First-principles data

According to G0W0@ωB97X-D3(BJ)//ωB97X-D3(BJ), gaseous Sb(OMe) (name: methoxoantimony) (remark: not checked against measurements) has a binding energy of the occupied level numbered 1 from the HOMO, degenerate sets counted once of 8.0 eV, a binding energy of the occupied level numbered 2 from the HOMO, degenerate sets counted once of 8.4 eV, a binding energy of the occupied level numbered 3 from the HOMO, degenerate sets counted once of 10.6 eV, a binding energy of the occupied level numbered 4 from the HOMO, degenerate sets counted once of 10.8 eV, a binding energy of the occupied level numbered 5 from the HOMO, degenerate sets counted once of 11.2 eV and a binding energy of the occupied level numbered 6 from the HOMO, degenerate sets counted once of 13.4 eV.
According to G0W0@ωB97X-D3(BJ)//ωB97X-D3(BJ), gaseous AgBr (name: silver monobromide) (remark: not checked against measurements) has a binding energy of the occupied level numbered 1 from the HOMO, degenerate sets counted once of 9.4 eV, a binding energy of the occupied level numbered 2 from the HOMO, degenerate sets counted once of 10.0 eV, a binding energy of the occupied level numbered 3 from the HOMO, degenerate sets counted once of 13.4 eV, a binding energy of the occupied level numbered 4 from the HOMO, degenerate sets counted once of 13.7 eV and a binding energy of the occupied level numbered 5 from the HOMO, degenerate sets counted once of 22.3 eV.
At the G0W0@ωB97X-D3(BJ)//ωB97X-D3(BJ) level, gaseous SiMe3(OiPr) (name: isopropoxytrimethylsilane) shows a binding energy of the occupied level numbered 1 from the HOMO, degenerate sets counted once of 9.9 eV, a binding energy of the occupied level numbered 2 from the HOMO, degenerate sets counted once of 10.6 eV, a binding energy of the occupied level numbered 3 from the HOMO, degenerate sets counted once of 11.3 eV, a binding energy of the occupied level numbered 4 from the HOMO, degenerate sets counted once of 12.9 eV, a binding energy of the occupied level numbered 5 from the HOMO, degenerate sets counted once of 13.2 eV and a binding energy of the occupied level numbered 6 from the HOMO, degenerate sets counted once of 13.7 eV.
At the G0W0@ωB97X-D3(BJ)//ωB97X-D3(BJ) level, gaseous LuMe2 (name: dimethyllutetium) (remark: not checked against measurements) shows a binding energy of the occupied level numbered 1 from the HOMO, degenerate sets counted once of 6.2 eV, a binding energy of the occupied level numbered 2 from the HOMO, degenerate sets counted once of 8.8 eV, a binding energy of the occupied level numbered 3 from the HOMO, degenerate sets counted once of 9.0 eV, a binding energy of the occupied level numbered 4 from the HOMO, degenerate sets counted once of 9.6 eV, a binding energy of the occupied level numbered 5 from the HOMO, degenerate sets counted once of 9.9 eV and a binding energy of the occupied level numbered 6 from the HOMO, degenerate sets counted once of 13.2 eV.
According to G0W0@ωB97X-D3(BJ)//ωB97X-D3(BJ), gaseous ZrF4(PH3) (name: tetrafluoro(phosphine)zirconium) (remark: not checked against measurements) has a binding energy of the occupied level numbered 1 from the HOMO, degenerate sets counted once of 11.8 eV, a binding energy of the occupied level numbered 2 from the HOMO, degenerate sets counted once of 14.5 eV, a binding energy of the occupied level numbered 3 from the HOMO, degenerate sets counted once of 14.7 eV, a binding energy of the occupied level numbered 4 from the HOMO, degenerate sets counted once of 15.1 eV, a binding energy of the occupied level numbered 5 from the HOMO, degenerate sets counted once of 15.3 eV and a binding energy of the occupied level numbered 6 from the HOMO, degenerate sets counted once of 15.6 eV.
According to G0W0@ωB97X-D3(BJ)//ωB97X-D3(BJ), gaseous SiH3(NMe2) (name: (dimethylamino)silane) has a binding energy of the occupied level numbered 1 from the HOMO, degenerate sets counted once of 8.9 eV, a binding energy of the occupied level numbered 2 from the HOMO, degenerate sets counted once of 12.4 eV, a binding energy of the occupied level numbered 3 from the HOMO, degenerate sets counted once of 12.7 eV, a binding energy of the occupied level numbered 4 from the HOMO, degenerate sets counted once of 13.4 eV, a binding energy of the occupied level numbered 5 from the HOMO, degenerate sets counted once of 14.1 eV and a binding energy of the occupied level numbered 6 from the HOMO, degenerate sets counted once of 15.6 eV.
According to G0W0@ωB97X-D3(BJ)//ωB97X-D3(BJ), gaseous Zn(SiH3) (name: (silyl)zinc) (remark: not checked against measurements) has a binding energy of the occupied level numbered 1 from the HOMO, degenerate sets counted once of 7.1 eV, a binding energy of the occupied level numbered 2 from the HOMO, degenerate sets counted once of 10.1 eV, a binding energy of the occupied level numbered 3 from the HOMO, degenerate sets counted once of 11.0 eV, a binding energy of the occupied level numbered 4 from the HOMO, degenerate sets counted once of 12.4 eV, a binding energy of the occupied level numbered 5 from the HOMO, degenerate sets counted once of 16.8 eV and a binding energy of the occupied level numbered 6 from the HOMO, degenerate sets counted once of 17.0 eV.
At the G0W0@ωB97X-D3(BJ)//ωB97X-D3(BJ) level, gaseous MnI(CO) (name: carbonyliodomanganese) (remark: not checked against measurements) shows a binding energy of the occupied level numbered 1 from the HOMO, degenerate sets counted once of 7.4 eV, a binding energy of the occupied level numbered 2 from the HOMO, degenerate sets counted once of 9.2 eV, a binding energy of the occupied level numbered 3 from the HOMO, degenerate sets counted once of 9.3 eV, a binding energy of the occupied level numbered 4 from the HOMO, degenerate sets counted once of 9.5 eV, a binding energy of the occupied level numbered 5 from the HOMO, degenerate sets counted once of 9.5 eV and a binding energy of the occupied level numbered 6 from the HOMO, degenerate sets counted once of 10.2 eV.
At the G0W0@ωB97X-D3(BJ)//ωB97X-D3(BJ) level, gaseous AgCl(C2H4) (name: chloro(ethylene)silver) (remark: not checked against measurements) shows a binding energy of the occupied level numbered 1 from the HOMO, degenerate sets counted once of 9.6 eV, a binding energy of the occupied level numbered 2 from the HOMO, degenerate sets counted once of 10.0 eV, a binding energy of the occupied level numbered 3 from the HOMO, degenerate sets counted once of 11.7 eV, a binding energy of the occupied level numbered 4 from the HOMO, degenerate sets counted once of 12.7 eV, a binding energy of the occupied level numbered 5 from the HOMO, degenerate sets counted once of 12.9 eV and a binding energy of the occupied level numbered 6 from the HOMO, degenerate sets counted once of 14.0 eV.
At the G0W0@ωB97X-D3(BJ)//ωB97X-D3(BJ) level, gaseous RhH(PF3)3 (name: hydridotris(trifluorophosphine)rhodium) (remark: not checked against measurements) shows a binding energy of the occupied level numbered 1 from the HOMO, degenerate sets counted once of 8.7 eV, a binding energy of the occupied level numbered 2 from the HOMO, degenerate sets counted once of 9.7 eV, a binding energy of the occupied level numbered 3 from the HOMO, degenerate sets counted once of 9.9 eV, a binding energy of the occupied level numbered 4 from the HOMO, degenerate sets counted once of 10.7 eV, a binding energy of the occupied level numbered 5 from the HOMO, degenerate sets counted once of 11.2 eV and a binding energy of the occupied level numbered 6 from the HOMO, degenerate sets counted once of 12.7 eV.
According to G0W0@ωB97X-D3(BJ)//ωB97X-D3(BJ), gaseous CuCl(NMe3) (name: chloro(trimethylamine)copper) (remark: not checked against measurements) has a binding energy of the occupied level numbered 1 from the HOMO, degenerate sets counted once of 8.5 eV, a binding energy of the occupied level numbered 2 from the HOMO, degenerate sets counted once of 8.8 eV, a binding energy of the occupied level numbered 3 from the HOMO, degenerate sets counted once of 9.6 eV, a binding energy of the occupied level numbered 4 from the HOMO, degenerate sets counted once of 10.4 eV, a binding energy of the occupied level numbered 5 from the HOMO, degenerate sets counted once of 10.7 eV and a binding energy of the occupied level numbered 6 from the HOMO, degenerate sets counted once of 12.3 eV.
At the G0W0@ωB97X-D3(BJ)//ωB97X-D3(BJ) level, gaseous VCl3(OEt) (name: trichloro(ethoxo)vanadium) (remark: not checked against measurements) shows a binding energy of the occupied level numbered 1 from the HOMO, degenerate sets counted once of 9.4 eV, a binding energy of the occupied level numbered 2 from the HOMO, degenerate sets counted once of 11.4 eV, a binding energy of the occupied level numbered 3 from the HOMO, degenerate sets counted once of 11.4 eV, a binding energy of the occupied level numbered 4 from the HOMO, degenerate sets counted once of 11.5 eV, a binding energy of the occupied level numbered 5 from the HOMO, degenerate sets counted once of 11.7 eV and a binding energy of the occupied level numbered 6 from the HOMO, degenerate sets counted once of 12.3 eV.
At the G0W0@ωB97X-D3(BJ)//ωB97X-D3(BJ) level, gaseous SnFBr (name: bromofluorotin) shows a binding energy of the occupied level numbered 1 from the HOMO, degenerate sets counted once of 10.3 eV.
According to G0W0@ωB97X-D3(BJ)//ωB97X-D3(BJ), gaseous SnCl3(OEt) (name: trichloro(ethoxo)tin) has a binding energy of the occupied level numbered 1 from the HOMO, degenerate sets counted once of 11.1 eV.
According to G0W0@ωB97X-D3(BJ)//ωB97X-D3(BJ), gaseous W(CO)5(PH3) (name: pentacarbonyl(phosphine)tungsten) (remark: not checked against measurements) has a binding energy of the occupied level numbered 1 from the HOMO, degenerate sets counted once of 7.8 eV, a binding energy of the occupied level numbered 2 from the HOMO, degenerate sets counted once of 8.0 eV, a binding energy of the occupied level numbered 3 from the HOMO, degenerate sets counted once of 11.8 eV, a binding energy of the occupied level numbered 4 from the HOMO, degenerate sets counted once of 13.7 eV, a binding energy of the occupied level numbered 5 from the HOMO, degenerate sets counted once of 14.6 eV and a binding energy of the occupied level numbered 6 from the HOMO, degenerate sets counted once of 14.7 eV.
At the G0W0@ωB97X-D3(BJ)//ωB97X-D3(BJ) level, gaseous TiCp(NMe2)3 (name: (cyclopentadienyl)tris(dimethylamido)titanium) (remark: not checked against measurements) shows a binding energy of the occupied level numbered 1 from the HOMO, degenerate sets counted once of 7.3 eV, a binding energy of the occupied level numbered 2 from the HOMO, degenerate sets counted once of 7.9 eV, a binding energy of the occupied level numbered 3 from the HOMO, degenerate sets counted once of 8.1 eV, a binding energy of the occupied level numbered 4 from the HOMO, degenerate sets counted once of 8.9 eV, a binding energy of the occupied level numbered 5 from the HOMO, degenerate sets counted once of 10.6 eV and a binding energy of the occupied level numbered 6 from the HOMO, degenerate sets counted once of 11.0 eV.
At the G0W0@ωB97X-D3(BJ)//ωB97X-D3(BJ) level, gaseous BeF2 (name: beryllium difluoride) shows a binding energy of the occupied level numbered 1 from the HOMO, degenerate sets counted once of 15.5 eV.
At the G0W0@ωB97X-D3(BJ)//ωB97X-D3(BJ) level, gaseous PbI3 (name: lead triiodide) (remark: not checked against measurements) shows a binding energy of the occupied level numbered 1 from the HOMO, degenerate sets counted once of 8.7 eV, a binding energy of the occupied level numbered 2 from the HOMO, degenerate sets counted once of 9.8 eV, a binding energy of the occupied level numbered 3 from the HOMO, degenerate sets counted once of 10.2 eV, a binding energy of the occupied level numbered 4 from the HOMO, degenerate sets counted once of 10.5 eV, a binding energy of the occupied level numbered 5 from the HOMO, degenerate sets counted once of 10.8 eV and a binding energy of the occupied level numbered 6 from the HOMO, degenerate sets counted once of 11.1 eV.
According to G0W0@ωB97X-D3(BJ)//ωB97X-D3(BJ), gaseous SiCl3(Me-amd) (name: trichloro(N,N'-dimethylacetamidinato)silane) has a binding energy of the occupied level numbered 1 from the HOMO, degenerate sets counted once of 9.2 eV, a binding energy of the occupied level numbered 2 from the HOMO, degenerate sets counted once of 10.5 eV, a binding energy of the occupied level numbered 3 from the HOMO, degenerate sets counted once of 11.1 eV, a binding energy of the occupied level numbered 4 from the HOMO, degenerate sets counted once of 11.2 eV, a binding energy of the occupied level numbered 5 from the HOMO, degenerate sets counted once of 11.5 eV and a binding energy of the occupied level numbered 6 from the HOMO, degenerate sets counted once of 11.9 eV.
At the G0W0@ωB97X-D3(BJ)//ωB97X-D3(BJ) level, gaseous TiCpH3 (name: (cyclopentadienyl)trihydridotitanium) (remark: not checked against measurements) shows a binding energy of the occupied level numbered 1 from the HOMO, degenerate sets counted once of 9.8 eV, a binding energy of the occupied level numbered 2 from the HOMO, degenerate sets counted once of 10.2 eV, a binding energy of the occupied level numbered 3 from the HOMO, degenerate sets counted once of 10.6 eV, a binding energy of the occupied level numbered 4 from the HOMO, degenerate sets counted once of 13.8 eV, a binding energy of the occupied level numbered 5 from the HOMO, degenerate sets counted once of 14.1 eV and a binding energy of the occupied level numbered 6 from the HOMO, degenerate sets counted once of 14.4 eV.
According to G0W0@ωB97X-D3(BJ)//ωB97X-D3(BJ), gaseous CH3CF2CH3 (name: 2,2-difluoropropane) has a binding energy of the occupied level numbered 1 from the HOMO, degenerate sets counted once of 12.5 eV, a binding energy of the occupied level numbered 2 from the HOMO, degenerate sets counted once of 14.2 eV, a binding energy of the occupied level numbered 3 from the HOMO, degenerate sets counted once of 14.2 eV, a binding energy of the occupied level numbered 4 from the HOMO, degenerate sets counted once of 14.2 eV, a binding energy of the occupied level numbered 5 from the HOMO, degenerate sets counted once of 15.4 eV and a binding energy of the occupied level numbered 6 from the HOMO, degenerate sets counted once of 15.7 eV.
According to G0W0@ωB97X-D3(BJ)//ωB97X-D3(BJ), gaseous TeHBr (name: bromohydridotellurium) has a binding energy of the occupied level numbered 1 from the HOMO, degenerate sets counted once of 8.6 eV.
At the G0W0@ωB97X-D3(BJ)//ωB97X-D3(BJ) level, gaseous AgF2 (name: silver difluoride) (remark: not checked against measurements) shows a binding energy of the occupied level numbered 1 from the HOMO, degenerate sets counted once of 12.8 eV, a binding energy of the occupied level numbered 2 from the HOMO, degenerate sets counted once of 12.9 eV, a binding energy of the occupied level numbered 3 from the HOMO, degenerate sets counted once of 13.2 eV, a binding energy of the occupied level numbered 4 from the HOMO, degenerate sets counted once of 13.8 eV, a binding energy of the occupied level numbered 5 from the HOMO, degenerate sets counted once of 14.3 eV and a binding energy of the occupied level numbered 6 from the HOMO, degenerate sets counted once of 15.5 eV.
At the G0W0@ωB97X-D3(BJ)//ωB97X-D3(BJ) level, gaseous P(OEt)2 (name: diethoxophosphorus) (remark: not checked against measurements) shows a binding energy of the occupied level numbered 1 from the HOMO, degenerate sets counted once of 7.6 eV, a binding energy of the occupied level numbered 2 from the HOMO, degenerate sets counted once of 10.1 eV, a binding energy of the occupied level numbered 3 from the HOMO, degenerate sets counted once of 10.7 eV, a binding energy of the occupied level numbered 4 from the HOMO, degenerate sets counted once of 11.1 eV, a binding energy of the occupied level numbered 5 from the HOMO, degenerate sets counted once of 12.1 eV and a binding energy of the occupied level numbered 6 from the HOMO, degenerate sets counted once of 12.1 eV.